First-principles data

Task: estimate the PBEsol result for VRb₂F₅ (space group #71).
Answer: density of states within about 0.4 eV of the Fermi level 0.417 states/eV per atom, spin polarisation near the Fermi level 100 % and largest spin moment on one atom 1.498 μB

Task: estimate the SCAN result for Sn substituting for Ru (next to 8 Ru and 6 Si) in Ru5Si3 (space group Pbam) (1 in 20).
Answer: density of states within about 0.4 eV of the Fermi level 0.555 states/eV per atom

Task: estimate the PBEsol result for the Pb_Ge defect in CoSnGe (space group #216) (1/8 substitution).
Answer: density of states within about 0.4 eV of the Fermi level 0.600 states/eV per atom

Q: What does HSE12s give for beta-mercury (remark: doubtful)?
A: The density of states within about 0.4 eV of the Fermi level is 0.198 states/eV per atom.

Q: What does HSE06 give for the neutral Al_P defect (4-fold site) in AlNi₄La₂P₃ (space group #115) (cell size N_atoms = 30)?
A: The density of states within about 0.4 eV of the Fermi level is 0.376 states/eV per atom.

Q: What does r²SCAN+SOC give for TiNbSi4 (space group C2/m)?
A: The density of states within about 0.4 eV of the Fermi level is 0.384 states/eV per atom.

Q: What does HSE03 give for the Fe_Rh defect in PtRhV₆ (space group #200) (1/4 substitution)?
A: The density of states within about 0.4 eV of the Fermi level is 0.746 states/eV per atom.

Task: estimate the PBEsol result for Cu₅PtCo (space group #8).
Answer: density of states within about 0.4 eV of the Fermi level 0.555 states/eV per atom, spin polarisation near the Fermi level -37.07 % and largest spin moment on one atom 1.603 μB

Q: What does LDA give for the Y_W defect in alpha-tungsten (1/32 substitution)?
A: The density of states within about 0.4 eV of the Fermi level is 0.459 states/eV per atom.

Task: estimate the PBEsol result for the As_P defect (5-fold site) in molybdenum diphosphide (MoP₂) (space group #36) (12.5% As-doped).
Answer: density of states within about 0.4 eV of the Fermi level 0.185 states/eV per atom

Task: estimate the HSE06 result for the neutral Au_Cu defect (site 2 of 7) in AlCu₁₄Au (space group #38) (cell size N_atoms = 48).
Answer: density of states within about 0.4 eV of the Fermi level 0.230 states/eV per atom

Task: estimate the HSEsol result for the Hf_Sr defect (site 1 of 2) in CuSr₂Ba (space group #160) (1/14 substitution).
Answer: density of states within about 0.4 eV of the Fermi level 0.894 states/eV per atom

Q: What does PBEsol give for Ti5Te4 (space group I4/m)?
A: The density of states within about 0.4 eV of the Fermi level is 0.827 states/eV per atom.

Task: estimate the r²SCAN+SOC result for the neutral Ga_Pd defect in Ga₆PdBa (space group #123) (cell size N_atoms = 32).
Answer: density of states within about 0.4 eV of the Fermi level 0.265 states/eV per atom

Task: estimate the PBEsol result for Al₂Ag₂Y (space group #69).
Answer: density of states within about 0.4 eV of the Fermi level 0.505 states/eV per atom

Task: estimate the r2SCAN result for Ba5Ga5Sn (space group P-6m2) (remark: doubtful).
Answer: density of states within about 0.4 eV of the Fermi level 0.332 states/eV per atom